DFT results

Formula & Case & Functional & Remark & Quadrupole coupling C_Q of ¹⁷O [MHz] \\
\hline
amorphous InGaZnO$_4$ with a low mass density of 5.24 g cm⁻³ & O atom (bonded to 1 Ga and 2 Zn; 3.56 Å from the defect) at interstitial H (charge -1; as H on metal; nearest metals Zn at 1.6 Å, Zn at 1.8 Å, Zn at 3.3 Å, Ga at 3.4 Å and Ga at 3.7 Å) & HSE06 on r2SCAN geometries & such values missed their lab check; a learned potential made the glass; usually not the lowest form at this charge; the sign means little, as η is near 1 & 4.22 \\